Simulation summary

Calculations on a complex of carbon at the oxygen position and yttrium at the hafnium position in ferroelectric orthorhombic HfO2 (charge 0, spin 1/2, on the O site with 4 Hf at a mean 2.18 Å, about C1 symmetry, nucleus: Y with 7 O at 2.16 to 3.00 Å and 1 C at 2.59 Å, part of the defect, 2.59 Å from the atom with the most spin) with DD-PBE0 on HSE06 geometries (remark: the electron may be partly the host's own) yield a net spin on the atom (in its Voronoi cell) of 0.026 electrons. Calculations on Ag on Zn's site next to Si on Zn's site in wurtzite ZnO (space group P63mc) (charge +2, spin 1/2, about C1 symmetry, nucleus: Zn with 4 O at 1.96 to 1.98 Å, 3.1 Å from the atom with the most spin) with DFT-HSE06 yield a net spin on the atom (in its Voronoi cell) of 0.008 electrons, a net s spin on the atom (in its PAW sphere) of -0.002 electrons and a net d spin on the atom (in its PAW sphere) of 0.009 electrons.